Simulation summary

The band of the N-C stretch of CH3 bonded to N (mixed with the C-C stretch of CH3 bonded to C; rock of CH3 bonded to C; 4 modes per cell) at the reacting site after the step Hf(NEtMe)4 → Hf(NEtMe)3* + NEtMe* on bare α-quartz SiO2(0001), closed by siloxane bridges (simulation cell of 1.4 nm²) was studied in r2SCAN+rVV10 (remark: the product may have lower forms), where its mean length of the stretching bonds equals 1.464 Å, its Cartesian force constant between the bond's two atoms (along the bond) equals 18.8 eV/Å² and its share of the named motion in the band equals 25 %.

The band of the Si-H stretch of SiH bonded to three Si (5 modes per cell) at the reacting site before the step Si-H* + MoO2Cl2 → Si-MoO2Cl* + HCl on Si(110), with one H on each top Si atom (1.3 nm² cell) was studied in rev-vdW-DF2, where its mean length of the stretching bonds equals 1.508 Å.